DFT results

Zr3PbSrO8 (space group Cm, No. 8) was studied in HSE06 hybrid DFT, where its mean distance from Sr to its 6 nearest neighbours equals 2.562 Å and its mean distance from Pb to its 6 nearest neighbours equals 2.638 Å.
Within r2SCAN meta-GGA, Bi4SrBaO12 (space group C2/m, No. 12) is found to have a mean distance from Sr to its 6 nearest neighbours of 2.620 Å and a mean distance from Ba to its 6 nearest neighbours of 2.678 Å.
Within r2SCAN meta-GGA, Sr3Ca3HfO8 (space group C2/m) is found to have a mean distance from Sr to its 6 nearest neighbours of 2.502 Å and a mean distance from Ca to its 6 nearest neighbours of 2.466 Å.
Within r2SCAN meta-GGA, Sn3Sr2O8 (space group C2/m, No. 12) is found to have a mean distance from Sr to its 6 nearest neighbours of 2.541 Å.